Calculated properties

Task: estimate the r2SCAN+rVV10 result for magnesium telluride (MgTe) (space group Pm-3n).
Answer: conduction-band effective mass 0.28 m0

Task: estimate the r2SCAN+rVV10 result for Cs2TeBr4Cl2 (space group I4/mmm).
Answer: conduction-band effective mass 0.49 m0

Task: estimate the r2SCAN+rVV10 result for TmHo₂Cs₃Se₆ (space group C2/m).
Answer: conduction-band effective mass 0.45 m0

Q: What does r2SCAN meta-GGA give for NpCoPb₂O₈ (space group Cmmm)?
A: The conduction-band effective mass is 1.70 m0.